When the reaction O-H* + AlMe2(OiPr) → O-AlMe(OiPr)* + CH4 (AlMe2(OiPr) = isopropoxodimethylaluminium) at a full inhibitor layer of (dimethylamino)trimethylsilane (bound by SiMe3(NMe2) + H* → SiC3H9* + C2H7N; 2.8 per nm²) on amorphous SiO2 with 4.1 OH per nm² (1.45 nm² cell, gas at 10 Pa) is calculated with transition-state theory on HSE06-D3(BJ)//r2SCAN+rVV10 (remark: not checked against measurements; one patch of a glass that a learned potential made; the slab has a lower form; with estimated vibrations), the log10 of the rate constant of the reaction from the adsorbed state in s⁻¹ (250 °C) is -0.1.